Calculated properties

1. W3Sr on amorphous SiO2: r2SCAN with HSE06 band edges (remark: a learned potential made the glass; doubtful) hole injection barrier 6.147 eV
2. largely disordered NiTl gate on amorphous HfO2: r2SCAN with HSE06 band edges (remark: a learned potential made the glass; doubtful) hole injection barrier 3.787 eV
3. crystalline Zr3TaN4 on amorphous HfO2 with 4.5 O/nm² between them: r2SCAN with HSE06 band edges (remark: a learned potential made the glass; doubtful) hole injection barrier 3.563 eV
4. crystalline Pt3W on amorphous Al2O3 with 2 O/nm² between them: r2SCAN with HSE06 band edges (remark: a learned potential made the glass; doubtful) hole injection barrier 2.777 eV
5. amorphous Al0.9Ta0.1O1.6/GaN: r2SCAN with hybrid band edges (remark: a learned potential made the glass) valence band offset of GaN with respect to Al0.9Ta0.1O1.6 1.542 eV
6. amorphous Be0.6Zr0.4O1.4 on 4H-SiC: r2SCAN with hybrid band edges (remark: a learned potential made the glass) valence band offset of 4H-SiC with respect to Be0.6Zr0.4O1.4 2.382 eV
7. Mn3Pt gate on amorphous SiO2: r2SCAN with HSE06 band edges (remark: a learned potential made the glass; doubtful) hole injection barrier 4.899 eV
8. crystalline AuTi gate on amorphous Al2O3: r2SCAN with HSE06 band edges (remark: a learned potential made the glass; doubtful) hole injection barrier 4.407 eV
9. crystalline Nb3TiC4 gate on amorphous HfO2: r2SCAN with HSE06 band edges (remark: a learned potential made the glass; doubtful) hole injection barrier 3.908 eV
10. WN (10-10)/PdSe2 (001) stack: r2SCAN+rVV10 with HSE06 band edges (remark: this method failed a lab check: a barrier's change between two metals on one substrate) hole injection barrier 0.42 eV
11. Fe3Rh gate on amorphous ZrO2: r2SCAN with HSE06 band edges (remark: a learned potential made the glass; doubtful) hole injection barrier 3.51 eV
12. crystalline IrOs gate on amorphous Al2O3, with 4.5 O/nm² at the interface: r2SCAN with HSE06 band edges (remark: a learned potential made the glass; doubtful) hole injection barrier 2.879 eV
13. Pd (100)–1L-PbI2 interface: r2SCAN+rVV10 with HSE06 band edges (remark: the sheet didn't stay whole; this method failed a lab check: a barrier's change between two contacts, against spectra) hole injection barrier 1.632 eV
14. Ta (110)–1L-PbI2 interface: r2SCAN+rVV10 with HSE06 band edges (remark: the sheet didn't stay whole; this method failed a lab check: a barrier's change between two contacts, against spectra) hole injection barrier 1.632 eV
15. crystalline Ta3Tl gate on amorphous Al2O3: r2SCAN with HSE06 band edges (remark: a learned potential made the glass; doubtful) hole injection barrier 4.25 eV
16. Ti3Al gate on amorphous HfO2: r2SCAN with HSE06 band edges (remark: a learned potential made the glass; doubtful) hole injection barrier 4.349 eV
17. crystalline Ti3AlC4 on amorphous ZrO2 with 4.5 O/nm² between them: r2SCAN with HSE06 band edges (remark: a learned potential made the glass; doubtful) hole injection barrier 4.268 eV
18. crystalline Cu gate on amorphous ZrO2, with 4.5 O/nm² at the interface: r2SCAN with HSE06 band edges (remark: a learned potential made the glass; doubtful) hole injection barrier 2.372 eV
19. amorphous Mg0.7Ba0.3O1 on GaN: r2SCAN with hybrid band edges (remark: a learned potential made the glass) valence band offset of GaN with respect to Mg0.7Ba0.3O1 0.44 eV
20. PtTa gate on amorphous HfO2: r2SCAN with HSE06 band edges (remark: a learned potential made the glass; doubtful) hole injection barrier 3.843 eV
21. crystalline Ti3Nb gate on amorphous Al2O3, with 4.5 O/nm² at the interface: r2SCAN with HSE06 band edges (remark: a learned potential made the glass; doubtful) hole injection barrier 4.387 eV
22. amorphous Ba0.7Al0.3O1.15/GaN: r2SCAN with hybrid band edges (remark: a learned potential made the glass) valence band offset of GaN with respect to Ba0.7Al0.3O1.15 0.265 eV
23. crystalline RuTi gate on amorphous HfO2, with 7 O/nm² at the interface: r2SCAN with HSE06 band edges (remark: a learned potential made the glass; doubtful) hole injection barrier 3.783 eV
24. amorphous Al0.7Sc0.3O1.5/4H-SiC: r2SCAN with hybrid band edges (remark: a learned potential made the glass) valence band offset of 4H-SiC with respect to Al0.7Sc0.3O1.5 2.485 eV